Computed values

Cu2NiSiSe4 (Pmn21) | r²SCAN | average DOS within approximately ±0.4 eV of the Fermi level 0.416 states/eV per atom | spin polarization near E_F -34.79 % | largest on-site spin moment 1.059 Bohr magnetons
hafnium zirconium gallium antimonide HfZr5GaSb2 (Amm2), -2% biaxial strain in the (001) plane | HSE | theoretical E_gap 0.0 eV
ordered Sc0.5Ga0.25Al0.25N (I-4), +3% uniaxial strain along [110] | GGA-PBEsol | lowest zone-center optical phonon frequency (negative if imaginary) 224.1 cm-1 | mean electronic dielectric constant ε_∞ 6.275 | directionally averaged long-wavelength refractive index 2.505
SiF4 (I-43m) | AFQMC | E_coh 5.040 eV per atom